crystal & symmetry & case & functional & remark & refractive index difference n$_{e}$ − n$_{o}$ \\
\hline
CaMgTi$_{2}$O$_{6}$ & R3 & - & PBEsol & - & -0.282 \\
Zn$_{2}$SiS$_{4}$ & Fd-3m & - & PBEsol & - & 0.000 \\
Ca4GeS5 & I4 & - & PBEsol & - & 0.104 \\
Cs$_{2}$Ca$_{2}$SbAs & P4mm & - & PBEsol & doubtful & -0.071 \\
TaAsO$_{5}$ & P4/n & - & r2SCAN & doubtful: two programs disagree under PBEsol & 0.030 \\
Li$_{3}$NbS$_{3}$Te & R3m & under biaxial strain of +2% in the (0001) plane & r2SCAN & doubtful: two programs disagree under PBEsol & 0.092 \\
Ca2CdTe3 & P-3m1 & - & PBEsol & doubtful: two programs disagree under PBEsol & -0.050 \\
Ba3NF3 & Pm-3m & - & PBEsol & - & 0.000 \\